Crystal  Symmetry  System  Method  Volume [Å³ per atom]
MgY2  I4/mmm, #139  (100) biaxial strain, ε = +1.5%  r²SCAN+SOC  30.2